Calculated properties

[HSE] quartz (silica) in P3221, F_O–Mg_Si (remark: the host may rearrange around F_O–Mg_Si(+2); shallow levels aren't counted): most positive stable charge state = 2 e